{"compound": "otherwise bare Si(001)-(2×1)", "system": "reaction GeH2C4H9* → GeH2* + H* + CH2C(CH3)2(g) (β-hydride elimination; the group's β H atom goes to a surface Si atom that is three or more bonds from its site) at the two atoms of one dimer (Si-GeH2C4H9 and Si-H), 2.36 nm² cell", "method": "r²SCAN+rVV10", "ZPE(separated products) − ZPE(initial state) [eV]": -0.13}
{"compound": "α-cristobalite SiO2 cut along the (101) plane and hydroxylated to 4.9 Q³ Si–OH groups per nm²", "system": "etch step (*O)HfF3 + HF(g) + H2O(g) → *OH + HfF4(g) + H2O(g) (HF breaking the last Hf-O back bond, with H2O as the proton's relay; once the site has reacted with 2 HF; Hf in place of the reacting Si atom; the site also has a dative bond to *OH), 1.63 nm² cell", "method": "r²SCAN+rVV10", "remark": "the reference surface relaxed to a lower form", "zero-point vibrational energy (ZPVE) correction to the reaction energy, with reactants and products at infinite separation [eV]": 0.08}
{"compound": "otherwise H-covered Ge/Si(001)-(2×1) with 1 ML Ge", "system": "reaction C(CH3)3* → H* + CH2C(CH3)2(g) (β-hydride elimination; the group's β H atom goes to the Ge atom that bore the alkyl) at the two atoms of one dimer (Ge-C(CH3)3 and Ge-H), 2.36 nm² cell", "method": "r²SCAN+rVV10", "ZPE(separated products) − ZPE(initial state) [eV]": -0.18}
{"compound": "m-HfO2(-111) surface with mixed hydroxylation, 2.3 bridging and 2.3 terminal OH per nm²", "system": "reaction O-Hf(NMe2)3* + O → O-Hf(NMe2)2(NMeCH2)* + OH (hydrogen abstraction by a radical; following O-H* + Hf(NMe2)4 → O-Hf(NMe2)3* + HNMe2; the grafted Hf is bonded to two O of the surface), 1.31 nm² cell", "method": "r²SCAN+rVV10", "ZPE contribution to the overall reaction energy, with reactants and products both at infinite separation [eV]": -0.14}
{"compound": "Si3N4 (amorphous, surface F: 4.3 nm⁻², surface NH: 4.3 nm⁻²)", "system": "etch step (*N)3SiF + H2O(g) → (*N)2SiF(OH) + *NH (H2O breaking the Si-N back bond), at the Si that starts bonded to F at 1.58, N at 1.73, N at 1.77 and N at 1.80 Å, whose 1.80 Å bond breaks, 1.16 nm² cell", "method": "r²SCAN+rVV10", "remark": "its edge-sharing tetrahedra may be unusually reactive; one patch of a glass that a learned potential made; one site of one small amorphous model; the surface is metastable, as it has a lower form", "ΔZPE of reaction, from isolated reactants to product [eV]": 0.10}